First-principles data

HSE06 ΔSCF on r2SCAN+rVV10 geometries predicts that a C atom (in C2H5Ga; bonded to 3 H and C) of the adsorbed product of the step O-H* + O-GaEt2* → (O)2GaEt* + C2H6 (earlier: GaEt3 binds at O-H and loses Et as C2H6) on hydroxylated β-Ga2O3(010), with 5.8 terminal OH and 5.8 bridging OH per nm² (coverage 0.73 per nm²) (remark: its lab check passed, but had no case like this; the product may have lower forms) has an E_B(C 1s) (adsorbate-free surface E_vac = 0, calibrated to one experimental line) of 289.40 eV.

PBE0-D3(BJ)//ωB97X-D3(BJ) gives the abstraction reaction Co(TMEDA)Cl₂ + OH -> Co(CH₃N(CH₃)CH₂CHN(CH₃)CH₃)Cl₂ + H₂O (gas phase) (tmeda: tetramethylethylenediamine) (remark: the same calculation in ωB97M-V missed its lab check on transition metals' reaction enthalpies; spin-contaminated) a Δ_rH(298 K) of -105.6 kJ/mol.

optB88-vdW on rev-vdW-DF2 geometries gives an ordered monolayer of the carboxylic acid C13H23F3O2 (R-COOH → RCOO* + ½ H2, R = 12,12,12-trifluorododecyl) on clean (110) facet of NiAl (molecular coverage 4.33 nm⁻², 1 per periodic cell) (remark: this kind of calculation missed its lab check; such changes were mostly too negative; noisy by about 0.05 eV) a change in work function after coating (Δφ) of -0.39 eV.

binary-encounter-Bethe (BEB) theory on G0W0 levels//ωB97X-D3(BJ) gives gaseous GeMe2I (name: iododimethylgermanium) (remark: not checked against measurements) an E(σ_max) for electron-impact ionization of 59 eV.

G0W0@ωB97X-D3(BJ)//ωB97X-D3(BJ) predicts that gaseous Al(dmae) (name: (2-dimethylaminoethoxo)aluminium) (remark: not checked against measurements) has a binding energy of occupied level 8, counted from the highest, with levels of like energy grouped of 14.7 eV, a binding energy of occupied level 9, counted from the highest, with levels of like energy grouped of 14.8 eV, a binding energy of occupied level 10, counted from the highest, with levels of like energy grouped of 15.6 eV, a binding energy of occupied level 11, counted from the highest, with levels of like energy grouped of 16.6 eV, a binding energy of occupied level 12, counted from the highest, with levels of like energy grouped of 17.2 eV and a binding energy of occupied level 13, counted from the highest, with levels of like energy grouped of 19.7 eV.

ωB97X-D3(BJ) predicts that the gas-phase ligand exchange Ni(CH2CHCH2)Cp + In(CH3)3 → Ni(CH3)Cp + In(CH2CHCH2)(CH3)2 has a distance between the Ni and C atoms of the reacting bond in the first reactant of 1.94 Å, a Mayer bond order of the first reactant's reacting nickel–carbon bond of 1.96, a Hirshfeld charge q_Ni in reactant 1 of 0.10 e, a bond distance d(In–C) (reactant 2, reacting bond) of 2.15 Å, an In–C Mayer bond order in the second reactant (reacting bond) of 1.03 and a Hirshfeld atomic charge q(In) in the second reactant of 0.60 e.

r2SCAN meta-GGA gives palladium diffusing interstitially in anatase titania [I4₁/amd, No. 141] (path: the lowest for long-range travel, charge +2) (remark: not checked against measurements) a lowest principal value of the elastic dipole difference, saddle point minus orientation-averaged ground state (positive = expansive) of -3.5 eV, a second-largest eigenvalue of the migration dipole tensor P_sad − ⟨P_gs⟩, ground state averaged over its orientations, positive sign for dilation of 4.6 eV and a highest principal value of the activation elastic dipole tensor (saddle point minus orientation-averaged ground state, positive for expansion) of 10.0 eV.

RPBE//r2SCAN+rVV10 predicts that the etch step CHF3(g) → CHF2 (on 1 S) + F (on 1 Zn) (CHF3 breaking its C-F bond) on zinc-blende-structure ZnS(110), clean (in-plane supercell area: 1.22 nm2) (remark: not checked against measurements) has a reactant adsorption energy before reaction (negative means binding) of 0.14 eV and a reaction energy referenced to the separated reactants of 0.93 eV.

r2SCAN meta-GGA predicts that a sulfur–indium defect pair (SO–InHf) in baddeleyite-type hafnium dioxide (net charge +1, at the O lattice position having 3 Hf atoms 2.04 to 2.14 Å away) (remark: such values missed their lab check) has an initial-state O 1s BE shift vs. pristine bulk (one atom, 2.0 Å from defect center) of 2.19 eV, an initial-state contribution to the O 1s XPS binding-energy shift from the pristine crystal, averaged over 2 atoms 2.4 Å from the defect centre of 0.23 eV, an initial-state O 1s BE shift vs. pristine bulk (one atom, 2.6 Å from defect center) of -0.05 eV, an initial-state O 1s BE shift vs. pristine bulk (one atom, 3.2 Å from defect center) of 0.30 eV, an initial-state O 1s core-level binding energy shift relative to the pristine crystal, averaged over 2 atoms at 3.3 Å from the defect center (lower value of 2 inequivalent site types at that distance) of 0.29 eV and an initial-state O 1s core-level binding energy shift relative to the pristine crystal for an atom 3.3 Å from the defect center (higher value of 2 inequivalent site types at that distance) of 0.41 eV.

r2SCAN+rVV10 predicts that the reaction Si-O + NH3 → Si-NH2 + H-O of one molecule with one Si-O bond in a-La₂Si₂O₇ (one 1.64 Å bond screened for low product energy, nearest neighbours 4 O for the attacked Si and 1 Si plus 2 La for the leaving O, whose remaining bonds lie 86° and 165° from this one) (remark: a learned potential made the glass; other bonds change too) has a zero-point contribution to the precursor-state energy (referenced to the gas-phase molecule and pristine glass) of 0.11 eV and a change in zero-point energy on reaction (from the free molecule and the empty glass) of 0.12 eV.

binary-encounter-Bethe (BEB) theory on G0W0 levels//ωB97X-D3(BJ) gives gaseous BCl2(hmds) (name: (bis(trimethylsilyl)amino)dichloroborane) (remark: not checked against measurements) an E(σ_max) for electron-impact ionization of 70 eV.

r2SCAN meta-GGA gives Fe migration by the interstitial mechanism in Zr [P63/mmc] a m_Fe at the TS of 0 Bohr magnetons, a defect relaxation volume in the saddle-point configuration of 12.5 Å3 and a closest Fe-Zr contact in the saddle-point configuration of 2.26 Å.

PBEsol on HSE06 geometries gives a zirconium–yttrium defect pair (ZrAl–YAl) in alpha-aluminium oxide [R3̄c, No. 167] (charge -1, spin 1, about C1 symmetry, nucleus: Y with 6 O at 2.10 to 2.30 Å, part of the defect, 2.7 Å from the atom with the most spin) (remark: hardly checked against measurements for such a metal; the orbital term is left out, and may be large; the isotropic part lacks core polarization) a ⁸⁹Y Fermi contact coupling a_iso of -9.44 MHz and a ⁸⁹Y uniaxial hyperfine constant (A∥ − a_iso)/2 of -3.24 MHz.

ωB97X-D3(BJ) predicts that gaseous RuH(cod)(OH)(CO)2 (cod: 1,5-cyclooctadiene) has a dipole moment μ of 4.14 D.

harmonic transition-state theory on optB88-vdW//rev-vdW-DF2 predicts that dissociation of adsorbed CuCl into Cu and Cl on the Al-terminated (001) surface of θ-CuAl₂ at a C₂H₅ precoverage of 6.2 nm⁻² (periodic surface cell of 1.46 square nanometres) (remark: the same calculation in rev-vdW-DF2 missed its lab check on clean surfaces' barriers; the layer has a lower arrangement that the search missed; the surface itself rearranges; any barrier to entering the layer is left out) has a log₁₀ of the reaction probability per gas-surface collision at 300 °C, without blocking by the layer of 0.0.

DD-PBE0 on HSE06 geometries gives a nitrogen–chlorine defect pair (NC–ClC) in 4H-silicon carbide (4H polytype, charge +1, spin 1/2, on the hexagonal site of C and the hexagonal site of C, about C1 symmetry, nucleus: C with 4 Si at 1.83 to 1.90 Å, 1.83 Å from the atom with the most spin) an isotropic HFCC for ¹³C of 25.9 MHz, a dipolar ¹³C hyperfine coupling constant T (A∥ = a_iso + 2T) of 2.08 MHz and a Voronoi spin population of the atom of 0.029 electrons.

r2SCAN-D4//ωB97X-D3(BJ) predicts that the gas-phase dissociative electron attachment e⁻ + Zr(NMe2)3(OSiH3) → Zr(NMe2)3⁻ + SiH3O (remark: not checked against measurements) has a 0 K thermochemical threshold energy of 5.57 eV.

optB86b-vdW on r2SCAN geometries gives vacancy-mediated migration of lanthanum in niobium(IV) carbide [Fm3̄m, No. 225] (substitutional on the Nb site, paired with V_Nb) (remark: the same calculation in r2SCAN missed its lab check; may not be converged with the cell's size; an upper bound) an extrinsic diffusion activation energy (fixed vacancy concentration) of 3.79 eV.

HSE06 (relaxed in HSE06) gives O interstitial in amorphous In-Ga-Zn-O (In:Ga:Zn = 5:1:6) (at a site where it rests at charge 0 as a peroxide ion, with O bonded to In at 2.17 Å, Zn at 2.21 Å, In at 2.55 Å, and O bonded to In at 2.13 Å, In at 2.38 Å, In at 2.41 Å, Fermi level at the conduction band minimum, against ½O2) (remark: a learned potential made the glass; not checked against measurements, and a related check on crystals missed; one site in one model; a lower form of another sort isn't counted) a defect formation energy, q = -1 of 0.21 eV.

HSE06 on r2SCAN geometries predicts that an O atom (bonded to 2 In and 1 Ga; 2.89 Å from the defect) at an O vacancy holding two H (charge 0; as two H on metals; the missing O was bonded to 2 In and 1 Ga; nearest metals Ga at 1.9 Å, In at 2.0 Å, In at 2.1 Å, In at 3.4 Å and In at 3.8 Å) in a-In-Ga-O (cation ratio In:Ga = 2:1) (remark: such values missed their lab check; a learned potential made the glass; the structure isn't a minimum in HSE06; includes a lasting rearrangement of the glass) has a C_Q(¹⁷O) of -4.94 MHz.

rev-vdW-DF2 predicts that H adatom on H-precovered (6.1 per nm²), Si-terminated CoSi₂(111) (periodic surface cell of 1.49 square nanometres) has a net adsorbate charge (Bader partitioning of the electron density) of -0.63 e, a change in surface work function after adsorption of 0.07 eV and an upper end of the adsorbate's harmonic vibrational spectrum of 2013 cm⁻¹.

r2SCAN meta-GGA predicts that C on Ga's site with added H near the interface of Si3N4 on the polar faces of GaN (5.7 Å into the GaN from interface 1, the Ga face, (0001), of GaN against Si3N4) (remark: one site in one model; not checked against measurements) has an energy released on binding a free H atom, with the defect in charge state 0 both before and after of 3.42 eV and a hydrogen binding energy referenced to the isolated atom in the n-type limit (Fermi energy at the CBM of GaN, positive if favorable) of 3.26 eV.

optB88-vdW//rev-vdW-DF2 predicts that the reaction SiHCl3* → SiHCl2* + Cl* on Si-terminated PtSi(011) (axes b < a < c) precovered with 6.3 Cl per nm² (periodic surface cell of 1.58 square nanometres) (remark: not checked against measurements; the layer rearranges into a higher form than its reference, and a lower one may exist) has an energy change of the surface reaction, each species adsorbed on its own of 0.81 eV.

G0W0@ωB97X-D3(BJ)//ωB97X-D3(BJ) predicts that gaseous CdH2 (name: cadmium dihydride) (remark: not checked against measurements) has a binding energy of occupied level 2, counted from the highest, with levels of like energy grouped of 11.8 eV, a binding energy of occupied level 3, counted from the highest, with levels of like energy grouped of 18.2 eV and a binding energy of occupied level 4, counted from the highest, with levels of like energy grouped of 18.6 eV.